First-principles data

TaMoS₃Se (R3m), neutral V_Se, supercell of 24 atoms
functional: HSE06+D3(BJ)
remark: doubtful: the cells may differ in a second way, such as a distortion that only some of them made, so their differences needn't come from the stated change
D(E) averaged from about 0.4 eV below to about 0.4 eV above E_F: 0.313 states/eV per atom

scandium dioxide (ScO₂) (C2/m), (010) face, thickness t = 6.7 Å
functional: HSE06 hybrid DFT
specific surface energy: 1.42 J m⁻²

Ti₃W (Cmcm)
functional: WC
remark: doubtful: it includes the strain energy of another functional's geometry
ΔE_f: 0.03 eV atom⁻¹

K4MgCdSn2 (P-6m2), (11-20) surface, 13.0 Å film
functional: HSE06 hybrid DFT
ionisation energy: 3.09 eV

W2C (Pbcn)
functional: TM
D(E) averaged from about 0.4 eV below to about 0.4 eV above E_F: 0.477 states/eV per atom

Sc₂ZnGa (110) (Fm3̄m), thickness t = 11.7 Å
functional: r2SCAN meta-GGA
calculated energy gap: 0.00 eV

ZrFeRhGa (F4̄3m)
functional: r2SCAN meta-GGA
D(E) averaged from about 0.2 eV below to about 0.2 eV above E_F: 0.102 states/eV per atom

KBaTa2O6 (I4/mmm), N substituting for O, 1 in 18
functional: HSE06 hybrid DFT
D(E) averaged from about 0.4 eV below to about 0.4 eV above E_F: 0.136 states/eV per atom